Crystal & Space group & Method & Result \\
\hline
C₁₁H₁₉Cl₂NO₃RuS₂ & P1̄ & r²SCAN+rVV10 & electron effective mass at 3° from the a axis 6.8 m₀; electron effective mass m* along a direction tilted 4° from the reciprocal axis b* 7.9 m₀ \\
K3NaCr2O8 & P-3m1 & DFT-r2SCAN & electron effective mass in the ab plane 7.1 m₀; electron m* (∥ c) 12 m₀ \\